With harmonic transition-state theory on RPBE//rev-vdW-DF2, we obtain for the loss of one H atom from adsorbed HCOOH to the Mo(321) surface, leaving HCOO* and H*, at an iodine precoverage of 5.4 atoms per nm² (in-plane cell area 1.11 nm²) (remark: the layer rearranges into a higher form than its reference, and a lower one may exist; the reactant is unbound in this method, so this means little) a log10 of the rate constant of the forward reaction in s⁻¹ at 200 °C of 13.0, a log10 of the rate constant of the forward reaction in s⁻¹ at 300 °C of 13.1 and a log10 of the rate constant of the forward reaction in s⁻¹ at 400 °C of 13.1. Calculations on the reaction Ni(dmap)2* → Ni(dmap)* + dmap* on Al/Ni-terminated NiAl(110) precovered with 1.8 CH3CH(CH2)CH3 per nm² (1.64 nm² cell, dmap: 1-dimethylamino-2-propoxide) with harmonic transition-state theory on RPBE//rev-vdW-DF2 (remark: the path may rise further; only an estimate, as no saddle converged; may be too fast, as any rise to the separated fragments isn't counted; DFT didn't follow the whole path) yield a log10 of the rate constant of the forward reaction in s⁻¹ at 200 °C of 10.7, a log10 of the rate constant of the forward reaction in s⁻¹ at 300 °C of 11.2 and a log10 of the rate constant of the forward reaction in s⁻¹ at 400 °C of 11.5. Calculations on the reaction Cu(hfac)(vtms)* → Cu(CF3C(O)CC(CF3)O)(vtms)* + H* on Al-terminated θ-CuAl2(001) precovered with 5.5 C2H5 per nm² (1.83 nm² cell, hfac: hexafluoroacetylacetonate, vtms: vinyltrimethylsilane, SiC5H12) with harmonic transition-state theory on optB88-vdW//rev-vdW-DF2 (remark: the same calculation in rev-vdW-DF2 missed its lab check on clean surfaces' barriers; the surface itself rearranges; it may split as it lands; the layer rearranges into a higher form than its reference, and a lower one may exist; may be too fast, as any rise to the separated fragments isn't counted) yield a log10 of the rate constant of the forward reaction in s⁻¹ at 200 °C of -21.9, a log10 of the rate constant of the forward reaction in s⁻¹ at 300 °C of -16.2 and a log10 of the rate constant of the forward reaction in s⁻¹ at 400 °C of -12.2. With harmonic transition-state theory on RPBE//rev-vdW-DF2, we obtain for the dissociation step CF(a) → C(a) + F(a) on Ru(0001) with a pre-existing adlayer of 5.9 I atoms per nm² (in-plane cell area 1.02 nm²) a log10 of the rate constant of the forward reaction in s⁻¹ at 200 °C of 0.5, a log10 of the rate constant of the forward reaction in s⁻¹ at 300 °C of 2.7, a log10 of the rate constant of the forward reaction in s⁻¹ at 400 °C of 4.2 and a log10 of the site-normalized backward rate constant in s⁻¹ at unit coverages, 300 °C of 1.7. Calculations on the WBr* → W* + Br* elementary step on the (112) facet of tetragonal WSi2 (Si termination, 14.5 Si/nm² precoverage) (in-plane cell area 1.24 nm²) with harmonic transition-state theory on optB88-vdW//rev-vdW-DF2 (remark: the same calculation in rev-vdW-DF2 missed its lab check on clean surfaces' barriers; the surface itself rearranges; the layer rearranges into a lower form than its reference; the barrier may be too high, as the path starts above the reactants' lowest state; the search may have missed a lower arrangement of the layer) yield a log10 of the rate constant of the forward reaction in s⁻¹ at 200 °C of 2.3, a log10 of the rate constant of the forward reaction in s⁻¹ at 300 °C of 4.0 and a log10 of the rate constant of the forward reaction in s⁻¹ at 400 °C of 5.2. With harmonic transition-state theory on RPBE//rev-vdW-DF2, we obtain for the reaction Rh(CH2CHCHCH2)(Cp)* + H* → Rh(CH2CHCHCH2)* + CpH* on Rh(111) (remark: an adsorbate's ring lies on the surface, and has nearly left its metal; the saddle is only one stage's, and another may be higher; a lower path, on which other bonds change too, may exist; DFT didn't follow the whole path) a base-10 logarithm of the per-site forward rate constant in s⁻¹ at 200 °C and unit coverages of -3.0, a base-10 logarithm of the per-site forward rate constant in s⁻¹ at 300 °C and unit coverages of -0.3 and a base-10 logarithm of the per-site forward rate constant in s⁻¹ at 400 °C and unit coverages of 1.6. With harmonic transition-state theory on rev-vdW-DF2, we obtain for the reaction Hf(NH2)Cp2Cl* → Hf(HCl)Cp2(NH)* on Hf/N-terminated HfN(100) (remark: this method missed its lab check on barriers; the barrier may be far too high, as the path may not begin at the reactant's lowest pose; the path's real top is probably higher; probably too high; only an estimate, as no saddle converged; a reactant or product has no intact minimum) a log10 of the rate constant of the forward reaction in s⁻¹ at 200 °C of -26.7, a log10 of the rate constant of the forward reaction in s⁻¹ at 300 °C of -19.3 and a log10 of the rate constant of the forward reaction in s⁻¹ at 400 °C of -14.1. With harmonic transition-state theory on optB88-vdW//rev-vdW-DF2, we obtain for CH2C(C)OH(a) → CHC(C)OH(a) + H(a) on the Ir(100) facet (remark: the same calculation in rev-vdW-DF2 missed its lab check on barriers) a log10 of the rate constant of the forward reaction in s⁻¹ at 200 °C of 7.8, a log10 of the rate constant of the forward reaction in s⁻¹ at 300 °C of 8.6, a log10 of the rate constant of the forward reaction in s⁻¹ at 400 °C of 9.2 and a log10 of the site-normalized backward rate constant in s⁻¹ at unit coverages, 300 °C of 5.6.